Formula	Symmetry	Functional	Mean distance from Ti to its 12 nearest neighbours [Å]
orthorhombic Ir3Rh3TiAl	Fmmm	r2SCAN	2.711
orthorhombic ScHfZr5Ti	Amm2	r2SCAN	3.166